Formula; System; Functional; Remark; Kinetic energy of the projectile [eV]
amorphous SiO2 with Si-CH3 at a density of 4.1 nm⁻²; one impact of a neutral 25 eV Ar atom, incident along the normal, on a line that passes 0.98 Å from H 1.2 Å above the top and 1.54 Å from H 1.4 Å above the top, slab at 0 K, at the moment of the greatest force on the projectile; r2SCAN molecular dynamics; "the total energy wasn't well conserved; one trajectory, not a mean; a learned potential made the glass"; 6.08